We ran harmonic transition-state theory on optB88-vdW//rev-vdW-DF2 on the reaction SiCl3OH* → SiCl3* + OH* on Si-terminated hexagonal MoSi2(10-11) (remark: the same calculation in rev-vdW-DF2 missed its lab check on barriers) and found that its lg(k_fwd/s⁻¹) at 200 °C is 4.0, its lg(k_fwd/s⁻¹) at 300 °C is 5.3, its lg(k_fwd/s⁻¹) at 400 °C is 6.2, its log10 of the site-normalized backward rate constant in s⁻¹ at unit coverages, 300 °C is 2.9 and its log10 of the reaction probability per incident gas molecule at 300 °C is -6.1.
We ran harmonic transition-state theory on r2SCAN+rVV10//rev-vdW-DF2 on the reaction Ru(PF3)* → Ru* + PF3* on Ru(0001) precovered with 5.9 P per nm² (1.02 nm² cell) (remark: the same calculation in rev-vdW-DF2 missed its lab check on clean surfaces' barriers; the surface itself rearranges; the barrier may be too low, as DFT didn't follow the whole path) and found that its lg(k_fwd/s⁻¹) at 200 °C is -3.9, its lg(k_fwd/s⁻¹) at 300 °C is -0.8 and its lg(k_fwd/s⁻¹) at 400 °C is 1.4.
When the decomposition of adsorbed Ta(NH3)Br2 to adsorbed Ta(NH3)Br and adsorbed Br on the nitrogen-terminated (10-11) face of ε-TaN is calculated with harmonic transition-state theory on RPBE//rev-vdW-DF2, the lg(k_fwd/s⁻¹) at 200 °C is 12.4, the lg(k_fwd/s⁻¹) at 300 °C is 12.4, the lg(k_fwd/s⁻¹) at 400 °C is 12.5 and the log10 of the site-normalized backward rate constant in s⁻¹ at unit coverages, 300 °C is 8.2.
We ran harmonic transition-state theory on optB88-vdW//rev-vdW-DF2 on H loss from CH2CHC* to give CHCHC* and H* on Si-terminated C49-TiSi2(021) (a axis shortest, b axis longest) (remark: the same calculation in rev-vdW-DF2 missed its lab check on barriers) and found that its lg(k_fwd/s⁻¹) at 200 °C is 3.7, its lg(k_fwd/s⁻¹) at 300 °C is 5.4, its lg(k_fwd/s⁻¹) at 400 °C is 6.5 and its log10 of the site-normalized backward rate constant in s⁻¹ at unit coverages, 300 °C is 2.7.
We ran harmonic transition-state theory on RPBE//rev-vdW-DF2 on the surface reaction CoF2_ads → CoF_ads + F_ads on single-crystal Co(0001) and found that its lg(k_fwd/s⁻¹) at 200 °C is 10.7, its lg(k_fwd/s⁻¹) at 300 °C is 11.2, its lg(k_fwd/s⁻¹) at 400 °C is 11.6 and its log10 of the site-normalized backward rate constant in s⁻¹ at unit coverages, 300 °C is 8.9.
We ran harmonic transition-state theory on optB88-vdW//rev-vdW-DF2 on the reaction Ru(tmm)(CO)3* → Ru(tmm)(CO)2* + CO* on Ru/Si-terminated CsCl-type RuSi(110) (tmm: trimethylenemethane) (remark: the same calculation in rev-vdW-DF2 missed its lab check on barriers; the saddle is mainly another motion than the bond's breaking) and found that its lg(k_fwd/s⁻¹) at 200 °C is 2.9, its lg(k_fwd/s⁻¹) at 300 °C is 4.4, its lg(k_fwd/s⁻¹) at 400 °C is 5.4, its log10 of the site-normalized backward rate constant in s⁻¹ at unit coverages, 300 °C is -13.8 and its log10 of the reaction probability per incident gas molecule at 300 °C is -7.7.
When the reaction Mo(N(CH3)2)2(NH3)* → Mo(N(CH3)2)2* + NH3* on Mo/N-terminated β-Mo2N(001) is calculated with harmonic transition-state theory on r2SCAN+rVV10//rev-vdW-DF2 (remark: the same calculation in rev-vdW-DF2 missed its lab check on barriers), the lg(k_fwd/s⁻¹) at 200 °C is 1.7, the lg(k_fwd/s⁻¹) at 300 °C is 4.2 and the lg(k_fwd/s⁻¹) at 400 °C is 5.9.
When the reaction TiCp2* → Ti(Cp)* + (Cp)* on Al-terminated Al3Ti(110) is calculated with harmonic transition-state theory on r2SCAN+rVV10//rev-vdW-DF2 (remark: the same calculation in rev-vdW-DF2 missed its lab check on barriers; a bond is so stretched that an adsorbate may be little more than its pieces), the lg(k_fwd/s⁻¹) at 200 °C is 12.1, the lg(k_fwd/s⁻¹) at 300 °C is 12.2 and the lg(k_fwd/s⁻¹) at 400 °C is 12.3.
When the reaction ZnI* + H* → Zn* + HI* on Cu(111) is calculated with harmonic transition-state theory on rev-vdW-DF2 (remark: this method missed its lab check on barriers; a lower minimum lies just before the saddle; only an estimate, as no saddle converged), the log10 of the forward rate constant in site⁻¹ s⁻¹ at 200 °C and unit coverages is -1.0, the log10 of the forward rate constant in site⁻¹ s⁻¹ at 300 °C and unit coverages is 1.8 and the log10 of the forward rate constant in site⁻¹ s⁻¹ at 400 °C and unit coverages is 3.7.
We ran harmonic transition-state theory on RPBE//rev-vdW-DF2 on the reaction Mo((CH3)3CN)2(N(CH3)2)2* + O* → Mo(CH3C(CH2)(CH3)N)((CH3)3CN)(N(CH3)2)2* + OH* on Mo(110) precovered with 4.6 O per nm² (1.75 nm² cell) (remark: may be too fast, as any rise to the separated fragments isn't counted) and found that its log10 of the forward rate constant in site⁻¹ s⁻¹ at 200 °C and unit coverages is -9.3, its log10 of the forward rate constant in site⁻¹ s⁻¹ at 300 °C and unit coverages is -5.5 and its log10 of the forward rate constant in site⁻¹ s⁻¹ at 400 °C and unit coverages is -2.9.
We ran harmonic transition-state theory on RPBE//rev-vdW-DF2 on COOH(ads) → CO(ads) + OH(ads) on mixed-terminated (Al/Co) CoAl(110) and found that its lg(k_fwd/s⁻¹) at 200 °C is 8.5, its lg(k_fwd/s⁻¹) at 300 °C is 9.3, its lg(k_fwd/s⁻¹) at 400 °C is 9.9 and its log10 of the site-normalized backward rate constant in s⁻¹ at unit coverages, 300 °C is -3.0.
We ran harmonic transition-state theory on r2SCAN+rVV10//rev-vdW-DF2 on the splitting of surface-bound CH3CH2CH3 into surface-bound CH3CH2CH2 and one hydrogen adatom on the nickel/silicon-terminated (010) face of NiSi (b the shortest axis, c the longest) (remark: the same calculation in rev-vdW-DF2 missed its lab check on barriers) and found that its lg(k_fwd/s⁻¹) at 200 °C is -0.6, its lg(k_fwd/s⁻¹) at 300 °C is 1.6, its lg(k_fwd/s⁻¹) at 400 °C is 3.1, its log10 of the site-normalized backward rate constant in s⁻¹ at unit coverages, 300 °C is -4.8 and its log10 of the reaction probability per incident gas molecule at 300 °C is -10.6.
We ran harmonic transition-state theory on RPBE//rev-vdW-DF2 on the reaction SiHF2* → SiF2* + H* on Si-terminated NbSi2(10-12) and found that its lg(k_fwd/s⁻¹) at 200 °C is 11.2, its lg(k_fwd/s⁻¹) at 300 °C is 11.5, its lg(k_fwd/s⁻¹) at 400 °C is 11.8 and its log10 of the site-normalized backward rate constant in s⁻¹ at unit coverages, 300 °C is 8.6.
When the reaction AlH(iPr-amd)* → AlH* + iPr-amd* on Al/Ni-terminated NiAl(110) (iPr-amd: N,N'-diisopropylacetamidinate) is calculated with harmonic transition-state theory on r2SCAN+rVV10//rev-vdW-DF2 (remark: the same calculation in rev-vdW-DF2 missed its lab check on barriers; the saddle has no imaginary mode on a rigid slab), the lg(k_fwd/s⁻¹) at 200 °C is -10.8, the lg(k_fwd/s⁻¹) at 300 °C is -7.0, the lg(k_fwd/s⁻¹) at 400 °C is -4.3 and the log10 of the site-normalized backward rate constant in s⁻¹ at unit coverages, 300 °C is 2.8.
When SiBr3I* → SiBr2I* + Br* on the Si-terminated Mo3Si(110) surface is calculated with harmonic transition-state theory on optB88-vdW//rev-vdW-DF2 (remark: the same calculation in rev-vdW-DF2 missed its lab check on barriers; DFT didn't follow the whole path), the lg(k_fwd/s⁻¹) at 200 °C is 12.2, the lg(k_fwd/s⁻¹) at 300 °C is 12.3, the lg(k_fwd/s⁻¹) at 400 °C is 12.3, the log10 of the site-normalized backward rate constant in s⁻¹ at unit coverages, 300 °C is -1.9 and the log10 of the reaction probability per incident gas molecule at 300 °C is 0.0.
We ran harmonic transition-state theory on optB88-vdW//rev-vdW-DF2 on the dissociation of adsorbed Ti(NH3)Cl4 into adsorbed Ti(NH3)Cl3 and Cl on the N/Ti-terminated TiN(100) surface (remark: the same calculation in rev-vdW-DF2 missed its lab check on barriers) and found that its lg(k_fwd/s⁻¹) at 200 °C is 2.3, its lg(k_fwd/s⁻¹) at 300 °C is 4.1 and its lg(k_fwd/s⁻¹) at 400 °C is 5.3.
When CH3NHCH2* → CH3NHCH* + H* on the Si-terminated CoSi2(111) surface is calculated with harmonic transition-state theory on r2SCAN+rVV10//rev-vdW-DF2 (remark: the same calculation in rev-vdW-DF2 missed its lab check on barriers), the lg(k_fwd/s⁻¹) at 200 °C is 9.1, the lg(k_fwd/s⁻¹) at 300 °C is 10.0, the lg(k_fwd/s⁻¹) at 400 °C is 10.6 and the log10 of the site-normalized backward rate constant in s⁻¹ at unit coverages, 300 °C is 9.9.
We ran harmonic transition-state theory on RPBE//rev-vdW-DF2 on the surface reaction CHOH_ads → HCO_ads + H_ads on single-crystal Ir(111) and found that its lg(k_fwd/s⁻¹) at 200 °C is 9.6, its lg(k_fwd/s⁻¹) at 300 °C is 10.1, its lg(k_fwd/s⁻¹) at 400 °C is 10.5 and its log10 of the site-normalized backward rate constant in s⁻¹ at unit coverages, 300 °C is 8.4.
When the elementary step Al(C2H5)3* + TaCl5* → Al(C2H5)3Cl* + TaCl4* on Al-terminated Al3Ta(110) is calculated with harmonic transition-state theory on rev-vdW-DF2 (remark: this method missed its lab check on barriers; the program warned about an electronic state; close to its periodic image, so may depend on the cell's size; a lower path, on which other bonds change too, may exist; a much lower path may exist; no saddle was found on the path; further bonds break past the saddle), the log10 of the forward rate constant in site⁻¹ s⁻¹ at 200 °C and unit coverages is -4.0, the log10 of the forward rate constant in site⁻¹ s⁻¹ at 300 °C and unit coverages is -1.0, the log10 of the forward rate constant in site⁻¹ s⁻¹ at 400 °C and unit coverages is 1.2 and the log10 of the site-normalized backward rate constant in s⁻¹ at unit coverages, 300 °C is -8.3.
When the reaction Al(CH3)Cl2* → Al(CH3)Cl* + Cl* on Al-terminated γ-TiAl(110) is calculated with harmonic transition-state theory on r2SCAN+rVV10//rev-vdW-DF2 (remark: the same calculation in rev-vdW-DF2 missed its lab check on barriers; the slab's lower magnetic state isn't used), the lg(k_fwd/s⁻¹) at 200 °C is 10.1, the lg(k_fwd/s⁻¹) at 300 °C is 10.6, the lg(k_fwd/s⁻¹) at 400 °C is 11.0, the log10 of the site-normalized backward rate constant in s⁻¹ at unit coverages, 300 °C is 12.1 and the log10 of the reaction probability per incident gas molecule at 300 °C is 0.0.
When CH3CH2CH(ads) → CH3CH2C(ads) + H(ads) on Ni-terminated δ-Ni2Si(100) (axes b < a < c) is calculated with harmonic transition-state theory on rev-vdW-DF2 (remark: this method missed its lab check on barriers), the lg(k_fwd/s⁻¹) at 200 °C is 6.9, the lg(k_fwd/s⁻¹) at 300 °C is 7.9, the lg(k_fwd/s⁻¹) at 400 °C is 8.7 and the log10 of the site-normalized backward rate constant in s⁻¹ at unit coverages, 300 °C is 8.9.
When the elementary step *H2O + *I → *HI + *OH on the Si-terminated RhSi(011) surface (MnP structure, b < a < c) is calculated with harmonic transition-state theory on optB88-vdW//rev-vdW-DF2 (remark: the same calculation in rev-vdW-DF2 missed its lab check on barriers; a lower minimum lies just before the saddle; the saddle is mainly another motion than the bond's breaking), the log10 of the forward rate constant in site⁻¹ s⁻¹ at 200 °C and unit coverages is 9.6, the log10 of the forward rate constant in site⁻¹ s⁻¹ at 300 °C and unit coverages is 10.0 and the log10 of the forward rate constant in site⁻¹ s⁻¹ at 400 °C and unit coverages is 10.3.
When the dissociation of adsorbed CH2NH2 into adsorbed CH2NH and H on the Al/Sc-terminated Al3Sc(111) surface is calculated with harmonic transition-state theory on optB88-vdW//rev-vdW-DF2 (remark: the same calculation in rev-vdW-DF2 missed its lab check on barriers), the lg(k_fwd/s⁻¹) at 200 °C is 3.1, the lg(k_fwd/s⁻¹) at 300 °C is 4.8, the lg(k_fwd/s⁻¹) at 400 °C is 5.9 and the log10 of the site-normalized backward rate constant in s⁻¹ at unit coverages, 300 °C is -1.6.
When the reaction Si(CH3)2(N(C(CH3)(NCH3))(CH3))* → Me-amd* + Si(CH3)2* on Ni(111) (Me-amd: N,N'-dimethylacetamidinate) is calculated with harmonic transition-state theory on r2SCAN+rVV10//rev-vdW-DF2 (remark: the same calculation in rev-vdW-DF2 missed its lab check on barriers), the lg(k_fwd/s⁻¹) at 200 °C is 9.5, the lg(k_fwd/s⁻¹) at 300 °C is 10.2, the lg(k_fwd/s⁻¹) at 400 °C is 10.7 and the log10 of the site-normalized backward rate constant in s⁻¹ at unit coverages, 300 °C is 7.7.